When ordered NiAl0.5Ga0.5 [P4/mmm] is calculated with HSE12, the V/N is 12 A^3/atom.
We ran GGA-PBEsol on Y2Pd2CdHgGe4 [C222] (remark: doubtful: the cell and its end members may not have kept one structure) and found that its enthalpy of mixing ΔH_mix from the I-4m2 end members YPdCdGe2 and YPdHgGe2 is 1.471 meV atom⁻¹.
When BaN6 [P21/m] is calculated with r²SCAN, the V/N is 16 A^3/atom.
When GaTaO4 [F-43m] is calculated with MACE-MPA-0+D3(BJ) (machine-learned potential), the min. optical phonon freq. at Γ (imag. as negative) is -39.70 cm⁻¹.